| compound | symmetry | functional | remark | result |
|---|---|---|---|---|
| SrCo2GaN | Cmcm | r2SCAN | - | per-atom electron population of the occupied Co(3d) states 7.7; centroid of the occupied Co 3d PDOS (E_F = 0) -2.33 eV; per-atom electron population of the occupied Ga(4s) states 1.4; centroid of the occupied Ga 4s PDOS (E_F = 0) -6.81 eV; per-atom electron population of the occupied Ga(4p) states 2.6; centroid of the occupied Ga 4p PDOS (E_F = 0) -2.62 eV |
| BaBe2Cl6 | C2/c | r2SCAN+rVV10 | - | cell volume per atom 25.2 Å³ per atom |
| Cl4 Cs2 O2 U1 | C2/m, no. 12 | r2SCAN+rVV10 | - | m*_DOS (electrons) 38 mₑ; effective density of states at the conduction band edge at 300 K 5.9e+21 per cm³; ΔE to next CB 0.13 eV; hole eff. mass 7.6 mₑ; density of states effective mass of holes 9.7 mₑ; N_v at 300 K 7.5e+20 per cm³ |
| O12 Re2 Y5 | C2/m, no. 12 | r2SCAN | - | formation energy per atom -3.18 eV per atom |
| Co5Ni7 | Cmmm | r2SCAN | - | formation energy per atom 0.00 eV per atom |
| Si3 V3 W2 | Ibam, no. 72 | r2SCAN | metallic, and in good metals electrons carry most of the heat | B/G 1.71; P-wave velocity V_P 6.80 km/s; transverse wave speed c_T 3.90 km/s; mean sound velocity v_m 4.33 km/s; T_Debye 543 K; glass limit of κ_lat 1.4 W/(m K) |
| F5 O2 Zn2 | Cmmm, no. 65 | HSE06 | - | highest O on-site moment magnitude within atom-centered spheres 0.29 μB |
| Au2 Ca1 Si1 | Cmcm, no. 63 | r2SCAN | - | real part ε_1 of the complex permittivity for 633 nm light -3.4; Im(ε) at 633 nm 9.2 |
| Bi4 Nb5 | I4/m, no. 87 | r2SCAN | metallic, and in good metals electrons carry most of the heat | B/G 2.50; P-wave velocity V_P 3.49 km/s; transverse wave speed c_T 1.78 km/s; mean sound velocity v_m 2.00 km/s; T_Debye 209 K; glass limit of κ_lat 0.49 W/(m K) |
| ordered Hf1.5Zr1.5Sn | Pmmm, no. 47 | r2SCAN | - | cell volume per atom 21.9 Å³ per atom |
| TaRh4Zn3 | P4/mmm | r2SCAN | - | unscreened plasma frequency 3.63 eV; rms Fermi velocity ⟨v_F²⟩^(1/2) 5.74 ×10⁵ m/s; ρ·λ 24.3 ×10⁻¹⁶ Ω m²; minimum plasma frequency 3.43 eV; max. plasma freq. 4.00 eV; product of bulk resistivity and mean free path (ρ_0λ) along the optimal axis 20.0 ×10⁻¹⁶ Ω m² |
| Co1 Ga1 Li1 Nb1 | F-43m, no. 216 | r2SCAN | - | E(VB) − E(VB−1) 1.24 eV |
| Co1 Pt2 Rh1 | Cmmm, no. 65 | r2SCAN | - | local magnetic moment on Co 2.27 μB; local magnetic moment on Rh 0.50 μB; local magnetic moment on Pt 0.31 μB |
| Ba1 Bi2 Mo4 O16 | C2/c, no. 15 | r2SCAN+SOC | - | valence-band spin splitting Δ_v 0.00 meV; linear spin-splitting coefficient for holes 0.00 eV Å; conduction-band spin splitting 0.00 meV; spin-splitting parameter α of the conduction band 0.00 eV Å |
| Li3 Nd1 Pm2 Te6 | C2/m, no. 12 | r2SCAN+rVV10 | - | formation energy per atom -1.53 eV per atom |
| Ca1 Cu1 Sc1 Te3 | P21/m, no. 11 | r2SCAN+rVV10 | - | shear modulus μ 19.7 GPa; Young's modulus (Y) 51.5 GPa; Poisson's ratio (μ) 0.31; crystal density 5.47 g cm⁻³; bulk modulus 44.5 GPa; universal anisotropy index (5G_V/G_R + K_V/K_R − 6) 3.0 |